DFT results

* monoclinic niobium oxide dibromide (NbOBr2) (C2): vdW-DF-cx mass per unit volume 4.88 g cm⁻³, energy above the convex hull of competing phases -34 meV/atom
* cubic Pb2Si3O6(TeO3)2 (P2_13): DFT-r2SCAN mass per unit volume 5.82 g cm⁻³, energy above the convex hull of competing phases 51 meV/atom, cohesive energy (E_coh) 5.09 eV per atom
* tetragonal HfTaC2 (I4_1/amd): DFT-r2SCAN mass per unit volume 13.59 g cm⁻³, energy above the convex hull of competing phases 15 meV/atom, cohesive energy (E_coh) 8.30 eV per atom, Fermi-level density of states 0.26 per eV per atom; vs measured: Ta0.5Hf0.5C (alloy, rock salt, Fm-3m): density = 13.6 g/cm³ (X-ray diffraction)
* SnMoO4 (P21/c): DFT-r2SCAN mass per unit volume 6.68 g cm⁻³, energy above the convex hull of competing phases 11 meV/atom, cohesive energy (E_coh) 5.35 eV per atom, Fermi-level density of states 0.10 per eV per atom
* monoclinic strontium molybdate (SrMoO4) (P2_1/c): r2SCAN+U mass per unit volume 4.40 g cm⁻³, energy above the convex hull of competing phases 55 meV/atom; vs measured: SrMoO4 (scheelite, I41/a): density = 4.662 g/cm³
* Li2MgSe2 (R3m): r2SCAN+rVV10 mass per unit volume 3.24 g cm⁻³, energy above the convex hull of competing phases 49 meV/atom, cohesive energy (E_coh) 3.48 eV per atom
* BSb3N (P-3): DFT-r2SCAN mass per unit volume 5.59 g cm⁻³, energy above the convex hull of competing phases 4 meV/atom, cohesive energy (E_coh) 4.27 eV per atom, Fermi-level density of states 0.03 per eV per atom
* orthorhombic RbAuO2 (Pmmm): DFT-r2SCAN mass per unit volume 7.46 g cm⁻³, energy above the convex hull of competing phases 17 meV/atom, cohesive energy (E_coh) 3.34 eV per atom; vs measured: RbAuO2 (KCuO2 type, Cmcm): density = 6.2 g/cm³ (X-ray diffraction)
* monoclinic LiAl4O5(OH)3 (Pm): DFT-r2SCAN mass per unit volume 3.35 g cm⁻³, energy above the convex hull of competing phases 40 meV/atom, cohesive energy (E_coh) 5.43 eV per atom
* rhombohedral SrHf(BO3)2 (R-3): DFT-r2SCAN mass per unit volume 5.25 g cm⁻³, energy above the convex hull of competing phases -14 meV/atom, cohesive energy (E_coh) 6.96 eV per atom
* orthorhombic La4O4Se3 (Amm2): r2SCAN+rVV10 mass per unit volume 6.19 g cm⁻³, energy above the convex hull of competing phases -36 meV/atom, cohesive energy (E_coh) 6.47 eV per atom; vs measured: density = 6.18 g/cm³ (X-ray density)
* trigonal Ni2SiO6 (P-31m): DFT-r2SCAN mass per unit volume 5.49 g cm⁻³, energy above the convex hull of competing phases 240 meV/atom, cohesive energy (E_coh) 4.81 eV per atom
* Nb5TlPb2Te2 (P4/mmm): r2SCAN+rVV10 mass per unit volume 9.43 g cm⁻³, energy above the convex hull of competing phases 63 meV/atom, cohesive energy (E_coh) 4.90 eV per atom, Fermi-level density of states 0.85 per eV per atom
* rhombohedral Mg31CoO32 (R-3m): r2SCAN+U mass per unit volume 3.69 g cm⁻³, energy above the convex hull of competing phases 1 meV/atom
* orthorhombic MgTiAs2O8 (Cmm2): DFT-r2SCAN mass per unit volume 5.00 g cm⁻³, energy above the convex hull of competing phases 99 meV/atom, cohesive energy (E_coh) 4.97 eV per atom
* cubic nickel digermanide (NiGe2) (Fm-3m): DFT-r2SCAN mass per unit volume 7.39 g cm⁻³, energy above the convex hull of competing phases 63 meV/atom, cohesive energy (E_coh) 4.25 eV per atom, Fermi-level density of states 0.34 per eV per atom
* orthorhombic WRh2 (Pnma): DFT-r2SCAN mass per unit volume 15.10 g cm⁻³, energy above the convex hull of competing phases -16 meV/atom, cohesive energy (E_coh) 6.55 eV per atom, Fermi-level density of states 0.49 per eV per atom
* orthorhombic Ca2PtO4 (Pbam): DFT-r2SCAN mass per unit volume 6.42 g cm⁻³, energy above the convex hull of competing phases -7 meV/atom, cohesive energy (E_coh) 5.24 eV per atom
* Mg4HfN4 (P2/m): DFT-r2SCAN mass per unit volume 4.85 g cm⁻³, energy above the convex hull of competing phases 252 meV/atom, cohesive energy (E_coh) 4.60 eV per atom
* triclinic SnMo4Tc2Se8 (P-1): r2SCAN+rVV10 mass per unit volume 7.14 g cm⁻³, cohesive energy (E_coh) 4.78 eV per atom
* orthorhombic Hg4SiSe6 (C222): r2SCAN+rVV10 mass per unit volume 7.06 g cm⁻³, energy above the convex hull of competing phases 25 meV/atom, cohesive energy (E_coh) 2.47 eV per atom
* tetragonal ordered BeGe0.5Si0.5P2 (I-4): DFT-r2SCAN mass per unit volume 2.95 g cm⁻³, energy above the convex hull of competing phases 0 meV/atom, cohesive energy (E_coh) 4.11 eV per atom
* monoclinic CoNi3Si8 (C2/m): DFT-r2SCAN mass per unit volume 4.99 g cm⁻³, cohesive energy (E_coh) 5.07 eV per atom, Fermi-level density of states 0.111 per eV per atom
* LaCuO2 (Pa-3): r2SCAN+U mass per unit volume 6.57 g cm⁻³, energy above the convex hull of competing phases 151 meV/atom